Simulation summary

Within PET-MAD-S 1.6 (machine-learned potential), a neutral La vacancy in LaRhC2 in P41 (32-atom cell, from the pure elements) is found to have an E_form of 4.50 eV. a (11-20)-oriented rhombohedral In4AlN2As3 surface in R3m (5.9 Å film) was studied in HSE12, where its theoretical smallest direct gap equals 1.526 eV. a (001)-oriented orthorhombic NaCdAs surface in Pnma (8.0 Å film) was studied in WC, where its conduction band minimum below the vacuum level equals 2.77 eV. Within LDA, Ti substituting for Sb in Ag5SbS4 in Cmc21 (1 in 4) is found to have a theoretical E_gap (HOMO-LUMO) of 0.050 eV. Within GGA-PBEsol, a neutral Rh-site vacancy in cubic SmRh in Pm-3m (32-atom cell) is found to have a D(E) averaged from about 0.4 eV below to about 0.4 eV above E_F of 4.298 states/eV per atom, a degree of spin polarisation around E_F of 88.10 %, a net spin magnetisation per cell of 86.97 μ_B and a maximum atom-resolved spin moment of 5.472 μ_B. Within r²SCAN, C incorporated on the N sublattice (site 2 of 4) in rhombohedral In2AlN3 in R3 (1 in 24) is found to have a net spin magnetisation per cell of 1 μ_B and a maximum atom-resolved spin moment of 0.329 μ_B. Within rSCAN, monoclinic BeCuSeTe in Cc is found to have a D(E) averaged from about 0.4 eV below to about 0.4 eV above E_F of 0.543 states/eV per atom and a formation energy referenced to the I-42d phases of Be2SeTe and Cu2SeTe of 45.63 meV per atom. monoclinic Ti2GeO6 in C2/c was studied in r²SCAN, where its m_e* equals 1.78 m_e. Within SevenNet-l3i5 (machine-learned potential), orthorhombic Au2Cu in Pnma is found to have a volume of 16.1 A^3/atom. Within GGA-PBEsol, a (001)-oriented monoclinic YP5 surface in P21/m (5.2 Å film) is found to have a surface energy σ of 1.04 J m-2. orthorhombic Fe5AgPt3Ni in Pmm2 was studied in GAM, where its D(E) averaged from about 0.4 eV below to about 0.4 eV above E_F equals 0.719 states/eV per atom, its degree of spin polarisation around E_F equals -62.29 % and its maximum atom-resolved spin moment equals 3.068 μ_B. Within GGA-PBEsol, rhombohedral CaCuF6 in R-3 is found to have a D(E) averaged from about 0.4 eV below to about 0.4 eV above E_F of 0.384 states/eV per atom, a degree of spin polarisation around E_F of 81.42 % and a maximum atom-resolved spin moment of 0.519 μ_B. Within r²SCAN, a (110)-oriented tetragonal V8Au surface in I4/mmm (18.8 Å film) is found to have a surface energy σ of 3.22 J m-2. Within SevenNet-l3i5 (machine-learned potential), monoclinic AcLaTl2Se4 in P2/m is found to have a G_H of 14.37 GPa, a VRH Young's modulus of 37.21 GPa, a Hill-averaged Poisson ratio of 0.295, a longitudinal acoustic velocity (polycrystalline average) of 2.726 km/s, a transverse elastic wave velocity in the polycrystal of 1.470 km/s and a Debye temperature from elastic constants of 150.7 K. tetragonal Rb2NaNbOF5 in I4mm was studied in BEEF-vdW (remark: doubtful: the average over energy may be far from the value at the Fermi level itself, and can even change the other way), where its D(E) averaged from about 0.4 eV below to about 0.4 eV above E_F equals 0.283 states/eV per atom. Within r²SCAN, Na incorporated on the Zr sublattice (next to 8 In and 4 Zr) in tetragonal Zr4AuIn3 in P4/mmm (1 in 16) is found to have a D(E) averaged from about 0.4 eV below to about 0.4 eV above E_F of 0.621 states/eV per atom.